AlN(0001), with NH2 on three in four of the top Al atoms and NH3 on the rest, carrying the product of Mo(MeCp)(CO)2(NO) → Mo(MeCp)(CO)(NO)* + CO, H2 adsorbed, 1.00 nm² surface unit cell; HSE06-D3(BJ)//r²SCAN+rVV10 (remark: not checked against measurements; the polar slab has an unscreened field); adsorption energy for molecular (undissociated) adsorption, negative if favourable -0.14 eV
amorphous HfO2 with 6.7 OH per nm², (cyclopentadienyl)tris(dimethylamido)zirconium adsorbed on a full inhibitor layer of (dimethylamino)trimethylsilane (bound by SiMe3(NMe2) + H* → SiC3H9* + C2H7N; 2.5 per nm²), 1.19 nm² cell; ωB97M-V//r²SCAN+rVV10 (remark: not checked against measurements; one patch of a glass that a learned potential made); adsorption energy for molecular (undissociated) adsorption, negative if favourable -0.92 eV
bare Rh(111), reaction Hf(NMe2)4 → C8H23HfN4* + H* (by C-H scission; Hf(NMe2)4 = tetrakis(dimethylamido)hafnium) at a full inhibitor layer of aniline (bound by aniline → C6H6N* + ½ H2; 3.0 per nm²), less one molecule per cell,, 0.99 nm² cell; rev-vdW-DF2//r²SCAN+rVV10 (remark: not checked against measurements; its electronic state is in doubt; r2SCAN+rVV10's magnetism here may be an artefact); ETS − E(separated reactants) -0.81 eV; activation barrier relative to the adsorbed state 0.33 eV; change in transition-state energy due to the inhibitor (inhibited − uninhibited, most favorable site on each) 2.04 eV; ΔEr for forming the adsorbed products from the non-interacting reactants -1.36 eV
clean (0001) surface of ruthenium, reaction SiC2H5Cl2* → SiCH3Cl* + CH2* + Cl* at a full inhibitor layer of dichlorodimethylsilane (bound by SiMe2Cl2 → SiC2H5Cl2* + ½ H2; 2.5 per nm²), 1.57 nm² surface unit cell; transition-state theory on rev-vdW-DF2//r²SCAN+rVV10 (remark: r2SCAN+rVV10 missed its lab check on layers' densities and losses; for a layer that isn't crowded; no saddle was found; some of the layer's molecules broke further as it was packed; with estimated vibrations); log10 of the forward rate per site in s⁻¹ at 250 °C, ignoring the reverse reaction 13.0
bare C54-phase TiSi2(001), reaction Hf(NMe2)4 → C8H23HfN4* + H* (by C-H scission; Hf(NMe2)4 = tetrakis(dimethylamido)hafnium) at a full inhibitor layer of butylphosphonic acid (bound by BuPO3H2 → PC4H10O3* + H*; 3.8 per nm²), cell footprint 1.57 nm², gas pressure set to 10 Pa; transition-state theory on optB88-vdW//r²SCAN+rVV10 (remark: not checked against measurements; an unconfirmed saddle; assumes that the H is carried off; the slab has a lower form; with estimated vibrations); log10(net TOF / s⁻¹) at 150 °C, without competing reactions -12.2; log10(net TOF / s⁻¹) at 250 °C, without competing reactions -11.3; log10(net TOF / s⁻¹) at 350 °C, without competing reactions -10.6
clean CoSi2(111) whose top three atomic planes are Si, Co and Si, in that order, MoO2Cl2 adsorbed on a full inhibitor layer of (dimethylamino)trimethylsilane (bound by SiMe3(NMe2) → SiC5H14N* + H*; 2.7 per nm²), 1.10 nm² surface unit cell; r²SCAN+rVV10 (remark: not checked against measurements; it binds more strongly between the inhibitors); adsorption energy for molecular (undissociated) adsorption, negative if favourable -0.48 eV
amorphous TiO2 with 4.1 OH per nm², bis(acetylacetonato)dicarbonylruthenium adsorbed, 1.46 nm² cell; r²SCAN+rVV10 (remark: not checked against measurements; a lower, reacted state exists; one patch of a glass that a learned potential made); adsorption energy for molecular (undissociated) adsorption, negative if favourable -1.30 eV
clean (110) surface of molybdenum, reaction [C4H9S]* + InMe3 → Me* + [C4H9S]InMe2* (InMe3 = trimethylindium) at a full inhibitor layer of butanethiol (bound by BuSH → C4H9S* + ½ H2; 5.9 per nm²), less one molecule per cell,, 1.54 nm² surface unit cell; rev-vdW-DF2//r²SCAN+rVV10 (remark: not checked against measurements; from a constrained structure, not a true saddle; the top may be a constrained point on the way into the layer); ETS − E(separated reactants) 0.47 eV
θ-TaN(0001), with a full layer of NH in the places of the next N, reaction N-H* + Ru(EtCp)2 → N-Ru(EtCp)* + EtCpH (Ru(EtCp)2 = bis(ethylcyclopentadienyl)ruthenium), 0.89 nm² surface unit cell; r²SCAN+rVV10 (remark: not checked against measurements; its electronic state is in doubt); ΔEr for forming the adsorbed products from the non-interacting reactants 0.82 eV; energy required to desorb the gaseous product 0.73 eV
amorphous Al2O3 with 7.2 OH per nm², bis(2,4-dimethylpentadienyl)ruthenium adsorbed, 2.22 nm² cell, gas at 10 Pa; transition-state theory on optB88-vdW//r²SCAN+rVV10 (remark: not checked against measurements; one patch of a glass that a learned potential made; the slab has a lower form); lg θeq for molecular adsorption at 250 °C, with no reactions considered -2.2
clean (111) surface of copper, reaction RuO4 → RuO3* + O* at a full inhibitor layer of 1-octanethiol (bound by OctSH → C8H17S* + ½ H2; 6.1 per nm²), less one molecule per cell,, 1.48 nm² surface unit cell; optB88-vdW//r²SCAN+rVV10 (remark: not checked against measurements; an unconfirmed saddle; its electronic state is in doubt); ETS − E(separated reactants) -1.93 eV; activation barrier relative to the adsorbed state 0.72 eV; change in transition-state energy due to the inhibitor (inhibited − uninhibited, most favorable site on each) -0.03 eV
amorphous SiO2 surface bearing 4.1 OH groups per nm², reaction O-H* + Ru(EtCp)2 → O-Ru(EtCp)* + EtCpH (Ru(EtCp)2 = bis(ethylcyclopentadienyl)ruthenium) at a full inhibitor layer of (dimethylamino)dimethyl(octyl)silane (bound by SiMe2(nOct)(NMe2) + H* → SiC10H23* + C2H7N; 2.8 per nm²), less one molecule per cell,, cell footprint 1.45 nm², gas pressure set to 10 Pa; transition-state theory on optB88-vdW//r²SCAN+rVV10 (remark: not checked against measurements; an unconfirmed saddle; one patch of a glass that a learned potential made; the reference layer relaxed to a lower form; the separated products may be too high; the slab has a lower form; with estimated vibrations); log10(net TOF / s⁻¹) at 150 °C, without competing reactions -15.4; log10(net TOF / s⁻¹) at 250 °C, without competing reactions -11.9; log10(net TOF / s⁻¹) at 350 °C, without competing reactions -10.2
wz-CoO(0001) with 5.7 bridging OH nm⁻², as a model of the native oxide on cobalt, reaction Ru(tmm)(CO)3 → Ru(tmm)(CO)2* + CO (Ru(tmm)(CO)3 = tricarbonyl(trimethylenemethane)ruthenium) at a full inhibitor layer of 3-hexyne (bound by hexyne + H* → C6H11*; 2.8 per nm²), cell footprint 1.40 nm², gas pressure set to 10 Pa; transition-state theory on rev-vdW-DF2//r²SCAN+rVV10 (remark: not checked against measurements; from a constrained structure, not a true saddle; this method nearly closes the oxide's gap; with estimated vibrations); base-10 logarithm of the unimolecular rate constant from the adsorbed state in s⁻¹ at 250 °C -27.3
bare TiN(100), MoO2Cl2 adsorbed on a full inhibitor layer of butanethiol (bound by BuSH → C4H9S* + ½ H2; 5.6 per nm²), 1.78 nm² cell, gas at 10 Pa; transition-state theory on rev-vdW-DF2//r²SCAN+rVV10 (remark: not checked against measurements; the reference layer relaxed to a lower form; with estimated vibrations); lg θeq for molecular adsorption at 400 °C, with no reactions considered -11.0
clean (110) surface of tungsten, (cyclopentadienyl)tris(dimethylamido)zirconium adsorbed on a full inhibitor layer of butanethiol (bound by BuSH → C4H9S* + ½ H2; 6.1 per nm²), less one molecule per cell,, 1.48 nm² surface unit cell; r²SCAN+rVV10 (remark: not checked against measurements; the reference layer relaxed to a lower form); adsorption energy for molecular (undissociated) adsorption, negative if favourable -0.64 eV
(0001) facet of wurtzite-type ZnO bearing 5.6 bridging hydroxyl (OH) groups per square nanometer, reaction [C6H5N]H* + Hf(NMe2)4 → [C6H5N]Hf(NMe2)3* + HNMe2 (Hf(NMe2)4 = tetrakis(dimethylamido)hafnium) at a full inhibitor layer of aniline (bound by aniline + OH* → C6H6N* + H2O; 4.9 per nm²), 1.44 nm² surface unit cell; HSE06-D3(BJ)//r²SCAN+rVV10 (remark: not checked against measurements; from a constrained structure, not a true saddle; the polar slab has an unscreened field); ETS − E(separated reactants) 7.03 eV; activation barrier relative to the adsorbed state 7.74 eV
Ru(0001) surface covered by disordered RuO2 with 3.8 OH/nm² (Ru native-oxide model), bis(ethylcyclopentadienyl)ruthenium adsorbed on a full inhibitor layer of butylphosphonic acid (bound by BuPO3H2 + OH* → PC4H10O3* + H2O; 3.8 per nm²), less one molecule per cell,, 1.57 nm² surface unit cell; r²SCAN+rVV10 (remark: one patch of a glass that a learned potential made; the reference layer relaxed to a lower form); minimum molecule–inhibitor H–H distance 2.07 angstrom; precursor Ru height relative to the top of the undisturbed layer (highest heavy atom) -0.2 angstrom; net Bader charge of the adsorbed molecule 0.23 e
bare NiAl(110), tetrakis(ethylmethylamido)hafnium adsorbed, 0.92 nm² cell; transition-state theory on rev-vdW-DF2//r²SCAN+rVV10 (remark: not checked against measurements; crowded by its periodic images); Arrhenius activation energy of molecular desorption at 250 °C 1.85 eV; log10 of the rate coefficient for molecular desorption in s⁻¹ at 150 °C 1.2; log10 of the rate coefficient for molecular desorption in s⁻¹ at 250 °C 5.5; log10 of the rate coefficient for molecular desorption in s⁻¹ at 350 °C 8.3; log10 of the rate coefficient for molecular desorption in s⁻¹ at 450 °C 10.3
Si0.5Ge0.5(100):OH,H with OH on Si and H on Ge in each dimer, alternating sides along the row, HfCl4 adsorbed on a full inhibitor layer of (dimethylamino)trimethylsilane (bound by SiMe3(NMe2) + H* → SiC3H9* + C2H7N; 3.3 per nm²), less one molecule per cell,, 1.22 nm² surface unit cell; transition-state theory on HSE06-D3(BJ)//r²SCAN+rVV10 (remark: not checked against measurements; one random arrangement of the alloy; with estimated vibrations); Arrhenius activation energy of molecular desorption at 250 °C 1.26 eV; log10 of the rate coefficient for molecular desorption in s⁻¹ at 150 °C 2.8; log10 of the rate coefficient for molecular desorption in s⁻¹ at 250 °C 5.7; log10 of the rate coefficient for molecular desorption in s⁻¹ at 350 °C 7.7
amorphous MoO3 slab with a surface OH density of 4.1 per nm², modeling the native oxide on molybdenum, reaction [C4H10O3P]* + Ru(tmm)(CO)3 → [C4H10O3P]Ru(tmm)(CO)2* + CO (Ru(tmm)(CO)3 = tricarbonyl(trimethylenemethane)ruthenium) at a full inhibitor layer of butylphosphonic acid (bound by BuPO3H2 + OH* → PC4H10O3* + H2O; 3.4 per nm²), cell footprint 1.46 nm², gas pressure set to 10 Pa; transition-state theory on optB88-vdW//r²SCAN+rVV10 (remark: not checked against measurements; an unconfirmed saddle; one patch of a glass that a learned potential made; with estimated vibrations); log10(net TOF / s⁻¹) at 150 °C, without competing reactions -13.0; log10(net TOF / s⁻¹) at 250 °C, without competing reactions -10.4; log10(net TOF / s⁻¹) at 350 °C, without competing reactions -8.7
bare Ir(111), reaction [C4H9S]* + MoO2Cl2 → Cl* + [C4H9S]MoO2Cl at a full inhibitor layer of butanethiol (bound by BuSH → C4H9S* + ½ H2; 5.7 per nm²), less one molecule per cell,, 1.59 nm² cell; rev-vdW-DF2//r²SCAN+rVV10 (remark: not checked against measurements; from a constrained structure, not a true saddle; the products lie above the transition state; the top may be a constrained point on the way into the layer); ETS − E(separated reactants) -0.27 eV
W native oxide, modeled as a-WO3 with 4.1 OH/nm², H2 adsorbed on a full inhibitor layer of butylphosphonic acid (bound by BuPO3H2 + OH* → PC4H10O3* + H2O; 1.4 per nm²), 1.46 nm² surface unit cell; r²SCAN+rVV10 (remark: one patch of a glass that a learned potential made); nearest-neighbor distance from the molecule's H to surface O 2.50 angstrom; net Bader charge of the adsorbed molecule 0.01 e
bare TiC(100) surface, bis(ethylcyclopentadienyl)ruthenium adsorbed, 1.21 nm² surface unit cell; optB88-vdW//r²SCAN+rVV10 (remark: not checked against measurements); adsorption energy for molecular (undissociated) adsorption, negative if favourable -1.05 eV
amorphous Si3N4 surface with 4.3 NH2 nm⁻² and 4.3 NH nm⁻², H2O adsorbed on a full inhibitor layer of butanoic acid (bound by nPrCOOH + NH2* → C4H7O2* + NH3; 4.3 per nm²), cell footprint 1.16 nm², gas pressure set to 10 Pa; transition-state theory on HSE06-D3(BJ)//r²SCAN+rVV10 (remark: r2SCAN+rVV10 missed its lab check on layers' densities and losses; one patch of a glass that a learned potential made; the slab has a lower form); lg θeq for molecular adsorption at 250 °C, with no reactions considered -6.0
H/Ge(100)-(2×1) at one H per dimer atom, reaction MoOCl4 → MoOCl3* + Cl*, 1.28 nm² surface unit cell; optB88-vdW//r²SCAN+rVV10 (remark: r2SCAN+rVV10 missed its lab check on barriers; the saddle may be that of another motion); ETS − E(separated reactants) -0.27 eV
amorphous InGaZnO4 surface bearing 6.9 OH groups per nm², reaction Mo(PhEt)2 → Mo(PhEt)* + PhEt (Mo(PhEt)2 = bis(ethylbenzene)molybdenum), cell footprint 1.16 nm², gas pressure set to 10 Pa; transition-state theory on rev-vdW-DF2//r²SCAN+rVV10 (remark: this method missed its lab check on sticking probabilities; a lower path may exist; an electron probably moves on adsorption; crowded by its periodic images; one patch of a glass that a learned potential made; the slab has a lower form); log10(net TOF / s⁻¹) at 150 °C, without competing reactions -5.8; log10(net TOF / s⁻¹) at 250 °C, without competing reactions -4.9; log10(net TOF / s⁻¹) at 350 °C, without competing reactions -4.2; log10(net TOF / s⁻¹) at 450 °C, without competing reactions -3.8